First-principles data

Formula	Space group	Case	observed	Method	Result
Ge1 Mg2 O6 Sn1	C2/m, no. 12	1 + 1 superlattice	-	evGW0@r2SCAN	onset of the high-absorption region (α ≥ 10/μm) 5.997 eV; reflectance at 589 nm 8.588 %; n at 589 nm 1.829; 589 nm extinction coefficient 0.000; n at 193 nm 2.097; 193 nm extinction coefficient 0.213
As1 O1 Y1 Zn1	P4/nmm, no. 129	-	-	DD-r2SCANH	onset of the high-absorption region (α ≥ 10/μm) 3.109 eV; reflectance at 589 nm 27.98 %; n at 589 nm 3.246; 589 nm extinction coefficient 0.000; n at 193 nm 1.296; 193 nm extinction coefficient 2.255
Bi1 Nb2 O8 Sb1	Cm, no. 8	1 + 1 superlattice	-	M06	onset of the high-absorption region (α ≥ 10/μm) 4.748 eV; reflectance at 589 nm 15.65 %; n at 589 nm 2.309; 589 nm extinction coefficient 0.000; n at 193 nm 2.860; 193 nm extinction coefficient 1.178
scheelite zirconium germanate	-	-	-	HLE17	onset of the high-absorption region (α ≥ 10/μm) 4.604 eV; reflectance at 589 nm 13.22 %; n at 589 nm 2.143; 589 nm extinction coefficient 0.000; n at 193 nm 2.796; 193 nm extinction coefficient 0.897
ZrCuSiAs-type LaZnAsO	P4/nmm	-	-	DD-r2SCANH	onset of the high-absorption region (α ≥ 10/μm) 3.125 eV; reflectance at 589 nm 27.46 %; n at 589 nm 3.202; 589 nm extinction coefficient 0.002; n at 193 nm 1.668; 193 nm extinction coefficient 2.113
As2 La1 O2 Y1 Zn2	P4mm, no. 99	1 + 1 superlattice	-	DFT-r2SCAN	onset of the high-absorption region (α ≥ 10/μm) 2.624 eV; reflectance at 589 nm 31.31 %; n at 589 nm 3.541; 589 nm extinction coefficient 0.045; n at 193 nm 1.456; 193 nm extinction coefficient 1.882
Y2C3N6	C2/m	-	-	DFT-HSE06	onset of the high-absorption region (α ≥ 10/μm) 4.915 eV; reflectance at 589 nm 12.86 %; n at 589 nm 2.118; 589 nm extinction coefficient 0.000; n at 193 nm 2.457; 193 nm extinction coefficient 1.053
C2 Cs1 N2 Rb1	Pc, no. 7	2 + 2 superlattice	-	DFT-PBEsol	onset of the high-absorption region (α ≥ 10/μm) 5.651 eV; reflectance at 589 nm 6.991 %; n at 589 nm 1.719; 589 nm extinction coefficient 0.000; n at 193 nm 2.204; 193 nm extinction coefficient 0.336
tetragonal perovskite potassium niobium oxide	-	-	KNbO3 (Amm2): refractive index 2.3	DFT-HSE06	onset of the high-absorption region (α ≥ 10/μm) 4.069 eV; reflectance at 589 nm 13.32 %; n at 589 nm 2.150; 589 nm extinction coefficient 0.000; n at 193 nm 2.449; 193 nm extinction coefficient 1.225
Ge1 O4 Ti1	Cmmm, no. 65	1 + 1 superlattice	-	TASK	onset of the high-absorption region (α ≥ 10/μm) 4.065 eV; reflectance at 589 nm 14.96 %; n at 589 nm 2.261; 589 nm extinction coefficient 0.000; n at 193 nm 2.133; 193 nm extinction coefficient 0.729
B1 Cu1 S1 Se1	P-4, no. 81	2 + 2 superlattice	-	DFT-PBEsol	onset of the high-absorption region (α ≥ 10/μm) 2.683 eV; reflectance at 589 nm 31.96 %; n at 589 nm 3.601; 589 nm extinction coefficient 0.045; n at 193 nm 2.749; 193 nm extinction coefficient 1.815
LaGaTe2	Pmn21	-	-	MS-PBEl	onset of the high-absorption region (α ≥ 10/μm) 1.660 eV; reflectance at 589 nm 47.86 %; 589 nm extinction coefficient 1.658; n at 193 nm 0.912; 193 nm extinction coefficient 2.197
Cu2ScAlO4	R-3m	1 + 1 superlattice	-	DFT-HSE06	onset of the high-absorption region (α ≥ 10/μm) 3.679 eV; reflectance at 589 nm 14.60 %; n at 589 nm 2.237; 589 nm extinction coefficient 0.000; n at 193 nm 1.311; 193 nm extinction coefficient 0.828
titania-II	-	-	TiO2 (phase not stated): refractive index 2.9 (at 488 nm, 298 K)	DFT-HSE06	onset of the high-absorption region (α ≥ 10/μm) 4.405 eV; reflectance at 589 nm 18.46 %; n at 589 nm 2.506; 589 nm extinction coefficient 0.000; n at 193 nm 1.994; 193 nm extinction coefficient 1.925
F1 P1 Sr1 Zn1	P4/nmm, no. 129	-	-	DFT-r2SCAN	onset of the high-absorption region (α ≥ 10/μm) 3.056 eV; reflectance at 589 nm 24.04 %; n at 589 nm 2.924; 589 nm extinction coefficient 0.006; n at 193 nm 0.893; 193 nm extinction coefficient 2.275
Au1 C4 Cu1 Rb2	P4/mmm, no. 123	1 + 1 superlattice	-	TASK	onset of the high-absorption region (α ≥ 10/μm) 2.898 eV; reflectance at 589 nm 11.71 %; n at 589 nm 2.040; 589 nm extinction coefficient 0.000; n at 193 nm 1.323; 193 nm extinction coefficient 0.438